{"compound": "alpha-GeTe", "space_group": "R3m", "system": "Sr-on-Ge substitution (Sr(Ge))", "method": "HSE06 hybrid DFT", "nearest-neighbour Sr–Te distance, charge state 0 [Å]": 3.16, "displacement of Sr from the lattice site in charge state 0 [Å]": 0.24}